| crystal | symmetry | case | functional | remark | result | lab value |
|---|---|---|---|---|---|---|
| AgZn$_2$GaS$_4$ (100) surface | #121 | 8.2 Å thick film | PBEsol | - | specific surface energy 0.79 J/m^2 | - |
| Cs2BiF6 | Fm-3m | - | SevenNet-0 (machine-learned potential) | - | volume 24.8 A^3/atom | - |
| La$_6$Sb$_3$As$_2$Te | #12 | - | r²SCAN | - | a-axis length 19.79 Å; b 4.541 Å; c 9.107 Å | - |
| TaRu3 | C2/m | - | PBEsol | - | N(E) within ~0.4 eV of E$_F$ 1.029 states/eV per atom | - |
| Ti$_2$VSi$_2$Ge (100) surface | #65 | 10.6 Å thick film | r²SCAN+rVV10 | - | electron work function 4.12 eV | - |
| ScNb$_2$B$_4$ (010) surface | #71 | 6.7 Å thick film | r²SCAN | - | specific surface energy 3.86 J/m^2 | - |
| CuAgCl$_8$ | #5 | - | r²SCAN+D3(BJ) | - | calculated density 2.796 g/cm³; mean NN distance 2.150 Å; a-axis length 6.831 Å; c 6.306 Å; cell angle beta (conventional cell) 106.4 degrees; mean interatomic distance between silver and its 4 nearest neighbouring atoms 2.448 Å | - |
| TaCo2 | Fd-3m | - | PBEsol | - | a-axis length 6.643 Å | a = 6.72 Å (MgCu2 type (C15)) |
| KMg$_4$Bi$_3$ | #166 | - | PBEsol | - | volume 31.7 A^3/atom | - |
| HfTiNi$_2$ (11$\bar{2}$0) surface | #166 | 8.3 Å thick film | MGGAC | - | calculated electronic band gap 0.00 eV | - |
| CoSi4 | P3121 | Sn substituting for Si (site 2 of 3), 1 in 24 | LDA | doubtful: it includes the strain energy of another functional's geometry | substitution energy 0.82 eV | - |
| BaMnPtO$_6$ | #149 | - | BLYP | - | maximum spin magnetic moment on a single atom 1.942 Bohr magnetons | - |